Computed values

Compound; Space group; Functional; Atomic volume [Å³/atom]
LiCd2InSe4; I-42m; PET-OMAD-S+D3(BJ) (machine-learned potential); 26